RuCp2 adsorbed on aminated monoclinic HfO2(001), with 3.8 bridging NH2 and 3.8 bridging OH per nm², molecularly adsorbed at 0.95 per nm²; RPA@PBEsol//r²SCAN+rVV10 (remark: not checked against measurements; the surface is metastable, as it has a lower form); adsorption energy E_ads (negative = exothermic): -0.48 eV
AlH(CH₃)₂Cl on Al/Ni-terminated NiAl(110); r²SCAN+rVV10//rev-vdW-DF2 (remark: the same calculation in rev-vdW-DF2 missed its lab check; some starts fell apart, so it may be short-lived); E_f (vs. Al(s), CH₄(g), HCl(g), H₂(g)): -0.62 eV
substitutional N at the O site in a-InGaZnO with In:Ga:Zn = 2:1:1, where the host O had bonds of 1.84 Å to Ga, 1.86 Å to Zn and 2.14 Å to In; r²SCAN (remark: a learned potential made the glass; not checked against measurements, and a related check on crystals missed; one site in one model; includes a lasting rearrangement of the glass); (+/-) defect level above the top of the valence band: 0.86 eV
GaN, Ni interstitial, RTA at 300 K, q = +2, S = 2/2, n_def = 1×10²⁰ cm⁻³, without phonon–carrier scattering; HSE06 (partly with r²SCAN force constants) + T-matrix and Boltzmann transport (remark: the same calculation in r2SCAN missed its lab check on dopants that give free carriers; the defect's scattering is probably a little low; leaves out scattering by the defect's spin or reorientation); phonon frequency at 50% cumulative lattice thermal conductivity: 2.0 THz; cutoff phonon mean free path for 50% accumulation of κ_lat: 1100 nm
free-standing phosphorene monolayer with H at one P site; dielectric-dependent range-separated hybrid r²SCAN (remark: such values missed their lab check); (0/-) defect level above the top of the valence band: 2.02 eV; (0/-) defect level below the bottom of the conduction band: 0.13 eV; absolute (0/-1) transition level (vacuum level = 0): -3.73 eV
non-crystalline SiO₂ with 4.1 surface OH groups per square nanometer, MoOF4 adsorbed on a full inhibitor layer of (dimethylamino)trimethylsilane (bound by SiMe3(NMe2) + H* → SiC3H9* + C2H7N; 2.8 per nm²), less one molecule per cell,, cell footprint 1.45 nm²; rev-vdW-DF2//r²SCAN+rVV10 (remark: not checked against measurements; one patch of a glass that a learned potential made; the slab has a lower form); adsorption energy of the intact molecule, negative when bound: -0.63 eV
gas-phase bond fission of ZrH₃Cl yielding ZrH₃ + Cl; PBE0-D3(BJ)//ωB97X-D3(BJ) (remark: not checked against measurements); 0 K bond dissociation energy: 5.23 eV
Sc substituting for Al at the 180° domain wall on (10-10) in wurtzite AlN, +2% in-plane (0001) biaxial strain, zigzag inversion domain wall IDB*, charge 0, wall coverage of one defect per 93 Å², sideways motion with the wall held flat; r²SCAN+rVV10 (remark: not checked against measurements); ΔE‡ of the domain-wall step through the defect, easier direction: 2.429 eV; domain-wall step barrier through the defect, harder direction: 2.592 eV; overall energy barrier for the domain wall to pass the defect, easier direction: 2.658 eV; overall DW propagation barrier across the defect site (harder direction): 2.670 eV; DW migration barrier, defect-free, same wall area: 2.525 eV